Computed values

When amorphous 52.7Bi2O3·47.3TiO2 is calculated with r²SCAN with HSE06's shift (remark: a learned potential made the glass), the calculated optical band gap (Tauc) is 3.41 eV and the n (λ = 633 nm) is 2.422.

We ran r²SCAN with HSE06's shift on amorphous 55Al2O3·29.5BaO·15.5HfO2 (remark: a learned potential made the glass) and found that its calculated optical band gap (Tauc) is 5.75 eV and its n (λ = 633 nm) is 1.723.

When amorphous 29.5In2O3·41.1SnO2·21.9GeO2·7.5Ga2O3 is calculated with r²SCAN with HSE06's shift (remark: a learned potential made the glass), the n (λ = 633 nm) is 2.060.

We ran r2SCAN meta-GGA on amorphous Si71P17Ca12 oxide (remark: a learned potential made the glass) and found that its static k value is 4.94.

We ran r²SCAN+rVV10 on amorphous 25La2O3·21.9Nb2O5·43.8ZrO2·9.4Bi2O3 (remark: a learned potential made the glass) and found that its density is 5.969 g/cm3, its Young's modulus is 88.6 GPa, its average cation CN is 6.39, its bond length (mean) is 2.253 angstrom and its E_form is -3.24 eV per atom.

When a-Si0.66Y0.34O0.934N0.597 is calculated with a learned potential, the density is 3.656 g/cm3, the number of atoms per unit volume is 77.34 atoms/nm³ and the average cation coordination is 4.856.

We ran r²SCAN with HSE06's shift on amorphous 40.8Al2O3·29.6MgO·29.6TiO2 (remark: a learned potential made the glass) and found that its calculated optical band gap (Tauc) is 4.55 eV and its n (λ = 633 nm) is 1.823.

We ran r²SCAN with HSE06's shift on amorphous 38Al2O3·27.8La2O3·19.4Y2O3·14.8HfO2 (remark: a learned potential made the glass) and found that its calculated optical band gap (Tauc) is 5.66 eV and its n (λ = 633 nm) is 1.909.